Computed values

Q: What does DFT-PBEsol give for triclinic Al3AuO6 (P-1) (at 4 GPa)?
A: The average volume per atom is 9.9 Å^3/atom.